- MgHgSi2As4 [I-4]: DFT (PBEsol) hole mass (harmonic mean over directions) 0.171 m_e, shear modulus (Hill average) 29.40 GPa, Young's modulus (Hill average) 76.67 GPa, elastic constant C11 96.44 GPa, elastic constant C12 50.88 GPa
- Cd4SnSiO8 [P2/m]: OFR2 hole mass (harmonic mean over directions) 4.915 m_e
- AuLuO₂ [P6₃/mmc, No. 194]: r2SCAN meta-GGA hole mass (harmonic mean over directions) 0.709 m_e
- Ra₂NaO₆I [Fm-3m, No. 225]: TM (remark: doubtful) hole mass (harmonic mean over directions) 2.284 m_e
- Y₃GdO₄F₄ [Cm, No. 8]: DFT (PBEsol) (remark: doubtful) hole mass (harmonic mean over directions) 3.191 m_e
- NbGaO₄ [I-4m2, No. 119]: r2SCAN meta-GGA hole mass (harmonic mean over directions) 1.275 m_e
- Zn4SSeTe2 [Amm2]: r2SCAN+SOC hole mass (harmonic mean over directions) 0.237 m_e
- GaAl₃SiO₈ [Cm, No. 8]: DFT (PBEsol) (remark: doubtful) hole mass (harmonic mean over directions) 4.865 m_e